Sn4GeTe4Se in R3m was studied in HSE06 + SOC, where its Seebeck coefficient S (undoped, DOS scattering, 600 K) equals 45 μV/K.